Simulation summary

Within mBEEF, L12 Cu3Ag [Pm-3m, No. 221] (using the PdCu3 cell parameters) (remark: doubtful) is found to have a mean Fermi speed of 9.298 10⁵ m/s.